Computed values

Crystal & Symmetry & Case & Theory & Adsorption energy of whole H2 in r2SCAN [eV] \\
\hline
dihafnium nitride (Hf₂N) & P4₂/mnm, tetragonal & (110)-oriented surface & r2SCAN & -0.34 \\
Sc4AsS3 & I4/mmm & (001) surface & r2SCAN & -0.12 \\
BiZr₄Te₃ (101̄0) surface & P6̄m2, hexagonal & - & r2SCAN & -0.26 \\
ordered LaTe₀.₇₅S₀.₂₅ (011̄8) surface & R3̄m, rhombohedral & - & r2SCAN & -0.13 \\
Li₁₃Ni₉O₂₂ (101̄) surface & P1̄, triclinic & - & r2SCAN & -0.15 \\
TaFe₂B₂ (111) surface & P4/mbm, tetragonal & - & r2SCAN & -0.62 \\
Ho₃CuSnS₇ (101̄0) surface & P6₃, hexagonal & - & r2SCAN & -0.25 \\
BeCdGe₂P₄ (100) surface & I4̄, tetragonal & - & r2SCAN & -0.07 \\
palladium sulfite (PdSO₃) & P2₁/m, monoclinic & (010)-oriented surface & r2SCAN & -0.85 \\
Nd₆DySe₈ (100) surface & Fm3̄m, cubic & - & r2SCAN & -0.12 \\
Zr₈N₇ (221) surface & C2/m, monoclinic & - & r2SCAN & -0.21 \\
Ruddlesden–Popper Ba₃Zr₂O₇ (001) surface & - & - & r2SCAN & -0.12 \\
Y₅AsSe₄ (010) surface & Immm, orthorhombic & - & r2SCAN & -0.17 \\
Mg₃SeS₂ (010) surface & Cc, monoclinic & - & r2SCAN & -0.14 \\
gadolinium aluminate perovskite (121) surface & - & - & r2SCAN & -0.09 \\
TbFeO3 & Pnma & (121) surface & r2SCAN & -0.12 \\